EAM (force field) run on Co₅Ni₄CuAg₂ (Cm, No. 8) (remark: doubtful: the cells may differ in a second way, such as a distortion that only some of them made, so their differences needn't come from the stated change) finished: energy of mixing from Co5Ni4Cu3 and Co5Ni4Ag3 in the Cm structure = 27.05 meV/atom